First-principles data

Compound; System; Functional; Remark; ΔE(upright or heaped − flat-lying) [eV]
Sn6 adsorbed on single-layer 1T-PtSe₂; unreacted with the surface; HSE06+D3(BJ)//r2SCAN+rVV10; the same calculation in r2SCAN+rVV10 missed its lab check; -0.44
a 5-atom Mg cluster on Ru(0001); unreacted with the surface; r2SCAN+rVV10; "this method missed its lab check; the program warned about an electronic state"; 1.09
Re5/Co(0001); unreacted with the surface; RPBE; the same calculation in r2SCAN+rVV10 missed its lab check; 0.01
Fe_6 on a bare (110)-oriented rutile TiO₂ substrate; unreacted with the surface; r2SCAN+rVV10; "this method missed its lab check; depends on the slab's thickness; the flat form isn't level"; -0.30
clean distorted cubic TaN(100) surface with an adsorbed In_4 cluster; unreacted with the surface; PBEsol; "the same calculation in r2SCAN+rVV10 missed its lab check; the heaped form may be barely stable, or a saddle; a soft, vacancy-free slab, unlike the real crystal"; 0.84
niobium cluster (n = 3) on a bare monoclinic-phase HfO₂(1̄11) substrate; unreacted with the surface; rev-vdW-DF2; "the same calculation in r2SCAN+rVV10 missed its lab check; the heaped form may be barely stable, or a saddle"; 1.94
supported Sb_4 cluster on NH₂- and NH-covered β-Si₃N₄(101̄0) (4.5 and 4.5 per nm², respectively); unreacted with the surface; rev-vdW-DF2; the same calculation in r2SCAN+rVV10 missed its lab check; -1.07
Pd_4 cluster supported on a MoTe₂ monolayer; unreacted with the surface; HSE06+D3(BJ)//r2SCAN+rVV10; "the same calculation in r2SCAN+rVV10 missed its lab check; rests on an intact structure that is metastable against reacting with the surface"; 0.28
a 2-atom Nb cluster on bare α-Al2O3(0001); unreacted with the surface; HSE06+D3(BJ)//r2SCAN+rVV10; the same calculation in r2SCAN+rVV10 missed its lab check; 0.60
NiAl(110)-supported Re_3 cluster (bare support); unreacted with the surface; RPBE; the same calculation in r2SCAN+rVV10 missed its lab check; 1.27
a 3-atom Sn cluster on bare wurtzite ZnO(10-10); unreacted with the surface; r2SCAN+rVV10; this method missed its lab check; 1.43
Zn_4 on the (101) face of α-cristobalite SiO₂, single silanol number 4.9 OH/nm²; unreacted with the surface; r2SCAN+rVV10; "this method missed its lab check; the flat form isn't level"; -0.61
Nb5/Ir(111); unreacted with the surface; RPBE; the same calculation in r2SCAN+rVV10 missed its lab check; 0.91
a 5-atom Pd cluster on W(110), with half a layer of O in threefold hollows (2×1); unreacted with the surface; r2SCAN+rVV10; "this method missed its lab check; a larger cell may hold a lower, longer shape; rests on an intact structure that is metastable against reacting with the surface; the flat form isn't level"; 0.96
a 4-atom Zn cluster on bare GaAs(110); unreacted with the surface; PBEsol; "the same calculation in r2SCAN+rVV10 missed its lab check; may include a change of the surface itself; the flat form isn't level"; 0.24
RuO₂(110)-supported Al_6 cluster (bare support); unreacted with the surface; r2SCAN+rVV10; "this method missed its lab check; a larger cell may hold a lower, longer shape; rests on an intact structure that is metastable against reacting with the surface; the slab's magnetism may be an artefact"; 0.89